WN in Pm-3m, Ar migration by the interstitial mechanism, at rest Ar takes a site of N and pushes that atom out, at the highest saddle for diffusion in three dimensions, Ar next to 6 N and 5 W, host N displaced off the lattice sites | r2SCAN | vibrational energy ħω of Ar in the fixed host (lowest of three modes) 36 meV | vibrational energy ħω of Ar in the fixed host (middle of three modes) 46 meV | vibrational energy ħω of Ar in the fixed host (highest of three modes) 50 meV
IrO<sub>2</sub> in P4<sub>2</sub>/mnm, #136, one Ar atom captured by the O monovacancy, Ar adjacent to 3 Ir and 6 O | r2SCAN | vibrational energy ħω of Ar in the fixed host (lowest of three modes) 15 meV | vibrational energy ħω of Ar in the fixed host (middle of three modes) 40 meV | vibrational energy ħω of Ar in the fixed host (highest of three modes) 54 meV